## orthorhombic Ti$_3$V$_2$WRh$_3$Ga$_3$ in #44
MACE-MPA-0 (machine-learned potential) results
energy of formation: -0.42 eV per atom

## hexagonal TiCoGe in #194
DFT (LDA) results
energy of formation: -0.66 eV per atom

## Pd6FeCoAg4 in I4/mmm
DFT-r2SCAN results
remark: not the ground state
energy of formation: -0.09 eV per atom

## Sr2CuO3 in Immm
DFT (LDA) results
remark: doubtful: it includes the strain energy of another functional's geometry
energy of formation: -2.45 eV per atom